DFT results

an isolated slab with 6 metal-atom layers built from bulk ferroelectric Pca21 HfO$_2$ in the (100) orientation (polar c axis, 1×2 surface cell (51 Å²), unpassivated, 2 Dy_Hf + 1 V_O per cell, Dy in the surface cation layer) was studied in LDA on r2SCAN+rVV10 geometries (remark: not checked against measurements; the doped film is only metastable), where its dopant solution energy per Dy atom, bixbyite Dy$_2$O$_3$ consumed and monoclinic HfO$_2$ released equals -0.099 eV per Dy and its change in E$_{vac}$(dopant side) − E$_{vac}$(far side) due to doping equals -1.01 eV.